First-principles data

Q: What does HSE06 give for Gd2Au2In (P4/mbm)?
A: The net moment is 2.98 μB/atom.

Q: What does WC give for half-Heusler NiMnSb?
A: The net moment is 1.33 μB/atom.
When it is measured, the saturation moment per atom is 1.33 μB (C1_b half-Heusler).

Q: What does MS-B86bl give for LaFeO3 (Pnma)?
A: The net moment is 0.20 μB/atom.
Experiment gives it a saturation moment per atom of 0.0088 μB (orthorhombic perovskite, single crystal, in a saturating field, weak ferromagnetic moment of canted antiferromagnet, bulk).

Q: What does PBEsol+SOC give for LiCa2RuO6 (I4/m) (+1.6% strain applied along the [110] axis)?
A: The net moment is 0.07 μB/atom.